ZnHg₂MgTe₄ (space group P4̄m2), +1% strain along [001], no Poisson relaxation by GGA-PBEsol -> strain energy 0.540 meV per atom, stress along the uniaxial loading direction (positive for tension) 0.532 GPa
K₂Cs₄SbP (space group P6̄m2), +2% [0001] uniaxial strain by PET-OMAD-S+D3(BJ) (machine-learned potential) -> strain energy 1.396 meV per atom, stress along the uniaxial loading direction (positive for tension) 0.527 GPa
AgAuS₄ (space group P2/c), biaxial ε∥ = +3%, (001) plane by r²SCAN -> strain energy 7.276 meV per atom, mean biaxial stress (tension positive) 1.836 GPa
Zn₂Au₂Ba₃P₄ (space group P3̄m1), biaxial ε∥ = -3%, (0001) plane by MACE-MPA-0 (machine-learned potential) -> strain energy 17.43 meV per atom, mean biaxial stress (tension positive) -4.035 GPa
Ruddlesden-Popper strontium orthotitanate (space group I4/mmm), +3% [110] uniaxial strain by GGA-PBEsol -> strain energy 7.148 meV per atom, stress along the uniaxial loading direction (positive for tension) 5.764 GPa
AgScSe₂ (space group P3̄m1), biaxial ε∥ = +2.25%, (101̄0) plane by GGA-PBEsol -> strain energy 7.086 meV per atom, mean biaxial stress (tension positive) 2.435 GPa
Ge₇S₂SeTe₄ (space group R3m), biaxial ε∥ = +1.6%, (0001) plane by SevenNet-l3i5 (machine-learned potential) -> strain energy 2.916 meV per atom, mean biaxial stress (tension positive) 1.146 GPa
TeAs₂ (space group P3̄m1), -0.75% [11̄00] uniaxial strain by rev-vdW-DF2 -> strain energy 0.361 meV per atom, stress along the uniaxial loading direction (positive for tension) -0.608 GPa
BeZnSeTe (space group Pmm2), -2% biaxial strain in the (010) plane by GGA-PBEsol -> strain energy 7.118 meV per atom, mean biaxial stress (tension positive) -2.608 GPa
Zn₄HgS₂Te₃ (space group Cm), biaxial ε∥ = -0.75%, (001) plane by CHGNet 0.3.0+D3(BJ) (machine-learned potential) -> strain energy 0.190 meV per atom, mean biaxial stress (tension positive) -0.165 GPa
Ga₄AlNP₄ (space group R3m), (0001) biaxial strain, ε∥ = -4.5%, ε⊥ = 0 by r²SCAN -> strain energy 61.69 meV per atom, mean biaxial stress (tension positive) -13.24 GPa
ordered CrS₁.₅Se₀.₅ (space group P3m1), biaxial ε∥ = +0.5%, (0001) plane by rev-vdW-DF2 -> strain energy 0.557 meV per atom, mean biaxial stress (tension positive) 1.168 GPa
PdPtSi (space group Amm2), -1.5% [100] uniaxial strain by PET-OMat-S (machine-learned potential) -> strain energy 0.925 meV per atom, stress along the uniaxial loading direction (positive for tension) -1.336 GPa
SnAl₄GeTe₂ (space group I4̄), +2.4% strain along [110], no Poisson relaxation by MACE-MPA-0 (machine-learned potential) -> strain energy 3.940 meV per atom, stress along the uniaxial loading direction (positive for tension) 1.774 GPa
ferroelectric perovskite cadmium titanate (space group Pna2₁), (010) biaxial strain, ε∥ = -2.25%, ε⊥ = 0 by PET-OMat-S (machine-learned potential) -> strain energy 12.08 meV per atom, mean biaxial stress (tension positive) -7.561 GPa
MoBa₃O₆ (space group C2/m), under +4.5% shear between [100] and [010] by PET-MAD-S 1.6 (machine-learned potential) -> strain energy 1.202 meV per atom, shear stress τ 0.561 GPa
Pd₇NiB₄ (space group Cm), -2.4% strain along [001], no Poisson relaxation by PET-MAD-S 1.6 (machine-learned potential) -> strain energy 6.814 meV per atom, stress along the uniaxial loading direction (positive for tension) -7.685 GPa
In7Te (space group Fm-3m), -0.8% uniaxial strain along [111] by HSE -> strain energy 0.008 meV per atom, stress along the uniaxial loading direction (positive for tension) -0.175 GPa
Cr3Si-type Nb₃Si, biaxial ε∥ = -2.25%, (001) plane by r²SCAN (remark: doubtful) -> strain energy 16.28 meV per atom
Zr₂Sn₃SSe₉ (space group P3m1), +3% [112̄0] uniaxial strain by PET-MAD-S 1.6+D3(BJ) (machine-learned potential) -> strain energy 6.730 meV per atom, stress along the uniaxial loading direction (positive for tension) 2.744 GPa
L12 Pd₃Cr (space group Pm3̄m), biaxial ε∥ = +0.8%, (001) plane by MACE-MPA-0 (machine-learned potential) -> strain energy 1.153 meV per atom, mean biaxial stress (tension positive) 1.496 GPa
In₃Fe₂ (space group P3̄m1), biaxial ε∥ = +2%, (0001) plane by PET-OMat-S (machine-learned potential) -> strain energy 7.443 meV per atom, mean biaxial stress (tension positive) 2.975 GPa
Ge₃As₂Sb (space group C2/m), biaxial ε∥ = -1.5%, (001) plane by rev-vdW-DF2 -> strain energy 4.100 meV per atom, mean biaxial stress (tension positive) -1.721 GPa
ZnSnEu₃Te₅ (space group R3m), biaxial ε∥ = -1.5%, (0001) plane by MACE-MPA-0 (machine-learned potential) -> strain energy 2.625 meV per atom, mean biaxial stress (tension positive) -0.865 GPa
AgAlS2 (space group P3m1), -1% uniaxial strain along [11-20] by GGA-PBEsol -> strain energy 0.629 meV per atom, stress along the uniaxial loading direction (positive for tension) -1.118 GPa
Ge₆SnSe₈ (space group R3̄), under +1.2% shear between [11̄00] and [0001] by r²SCAN+rVV10 -> strain energy 0.070 meV per atom, shear stress τ 0.074 GPa
Ni₂ZnLu₂ (space group Immm), -4.5% [100] uniaxial strain by PET-OMat-S (machine-learned potential) -> strain energy 8.385 meV per atom, stress along the uniaxial loading direction (positive for tension) -2.899 GPa
AgGaTe2 (space group I-42d), +1% biaxial strain in the (001) plane by MACE-MPA-0 (machine-learned potential) -> strain energy 0.726 meV per atom, mean biaxial stress (tension positive) 0.366 GPa
Zn₄RbAs₃ (space group P4/mmm), (001) biaxial strain, ε∥ = +1%, ε⊥ = 0 by MACE-MPA-0 (machine-learned potential) -> strain energy 1.151 meV per atom, mean biaxial stress (tension positive) 0.763 GPa
Ag4C4N4Te3S (space group Pm), +1.5% biaxial strain in the (001) plane by MACE-MPA-0 (machine-learned potential) -> strain energy 0.940 meV per atom, mean biaxial stress (tension positive) 0.373 GPa
ε-tellurium tetraiodide, +0.75% [001] uniaxial strain by PET-MAD-S 1.6+D3(BJ) (machine-learned potential) -> strain energy 0.118 meV per atom, stress along the uniaxial loading direction (positive for tension) 0.125 GPa
1T-titanium ditelluride, (112̄0) biaxial strain, ε∥ = -3%, ε⊥ = 0 by r²SCAN+D3(BJ) (remark: doubtful) -> strain energy 13.32 meV per atom